Task: estimate the GGA-PBEsol result for an anatase TiO2 supercell of 16 formula units with 1 Y and 1 P substituting for Ti (most stable ordering found, relaxed to zero stress, space group Pm, a ≤ b in the parent anatase cell, single domain at 0 K, clamped lattice) (remark: the same calculation in r2SCAN+rVV10 missed its lab check; the cell is polar, so this may be a frozen ferroelectric's response).
Answer: a-axis relative permittivity between −1 and +1 MV/cm 61.5, change in a-axis polarization from 0 to 1 MV/cm 5.36 μC cm⁻² and energy storage density at 1 MV/cm along the a axis 2.37 J/cm³

Task: estimate the RPBE+D4 result for Re dopant at the coincidence-site-lattice interface between Mo(110) and two stacked graphene sheets (interfacial area of 1.12 nm² per solute, 16:22 surface-cell matching, rotated 6.2°, strains of -0.1% and -2.6% applied to the graphene) (remark: not checked against measurements; an idealized interface, with no sites tried inside the graphene; its dispersion energy is unsure; its electronic state is unsure).
Answer: E_seg at the most favorable segregation site, relative to a substitutional site in bulk Mo (negative if bound) -0.01 eV